DFT results

a Ga dangling bond (backed by three N) with added F near the interface of SiO2 on GaN(1-100), 0.7 Å into the GaN from interface 2 by r2SCAN meta-GGA (remark: one site in one model; the site was built around H, so may be tight; a lower structure may be missing; not checked against measurements) => binding energy (positive if bound) relative to interstitial F 5.2 Å into the GaN (Fermi level at the VBM of GaN) 3.28 eV, binding energy (positive if bound) relative to interstitial F 5.2 Å into the GaN (Fermi level at mid-gap of GaN) 3.28 eV, binding energy (positive if bound) relative to interstitial F 5.2 Å into the GaN (Fermi level at the CBM of GaN) 3.16 eV
α-cristobalite SiO$_{2}$(101) with single silanols (one OH per surface Si) at 4.9 per nm², reaction O-Ni(C5H5)* + N2H4 → O-Ni(NHNH2)* + CpH (co-reactant's ligand exchange; following O-H* + NiCp2 → O-Ni(C5H5)* + CpH; the grafted Ni is bonded to one O of the surface), 1.63 nm² cell by RPBE//r²SCAN+rVV10 (remark: r2SCAN+rVV10 missed its lab check on barriers) => activation barrier (from the adsorbed state) 1.75 eV, transition-state energy (relative to the separated reactants) 1.39 eV, reverse barrier (from the adsorbed products) 0.14 eV, overall barrier (largest rise from any state to a later one, desorption included) 1.75 eV
amorphous In-Ga-Zn-O (In:Ga:Zn = 2:1:2), O atom (neighbours Zn at 1.97 Å (which has 4 O), In at 2.04 Å (6 O), In at 2.09 Å (5 O)), defect-free, quenched sample 6 by HSE06 ΔSCF on r²SCAN geometries (remark: not checked against measurements; a learned potential made the glass) => core-level O 1s binding-energy shift (relative to its element's mean in the defect-free film) -0.77 eV
gas-phase oxygen atom transfer reaction Pt(CH$_{3}$)$_{2}$(CO) + N$_{2}$O → PtO(CH$_{3}$)$_{2}$(CO) + N$_{2}$ by PBE0-D3(BJ)//ωB97X-D3(BJ) (remark: the same calculation in ωB97M-V missed its lab check on activation energies; a lower saddle may exist; a far lower saddle may exist) => activation enthalpy at 298 K (from separated reactants, singlet path) 152.4 kJ/mol
5-atom Zn nucleus on a Cu(100) substrate, unreacted with the surface by r²SCAN+rVV10 (remark: this method missed its lab check; a larger cell may hold a lower, longer shape) => energy of the heaped or upright form less the flat-lying form 0.69 eV
Mg3CdTe4 [P-43m], Ca on Mg's site, an ordered alloy, with the pure elements as reservoirs by HSE06 hybrid DFT (remark: not checked against measurements) => formation energy with Fermi level in mid gap -0.81 eV, most stable charge with Fermi level in mid gap 0.00 e, formation energy with Fermi level at valence band top (charge 0) -0.81 eV
Ga vacancy near the interface of coherently strained Al$_{0.25}$Ga$_{0.75}$N on GaN(0001), 6.1 Å into the Al0.25Ga0.75N from interface 2, the N face, (000-1), of GaN against Al0.25Ga0.75N, at a site bonded to 4 N, Fermi level at the VBM of GaN, against α-Ga by HISS (remark: one site in one model; a broken-symmetry spin state; a hybrid's energy for a metal is a doubtful reference; not checked against measurements) => formation energy (charge +1) 6.79 eV
As-for-Ga substitution in a freestanding monolayer of GaS by HSE06 hybrid DFT (remark: a charge is only barely stable) => most stable charge with Fermi level in mid gap 0.00 e, highest stable charge 2 e, lowest stable charge -2 e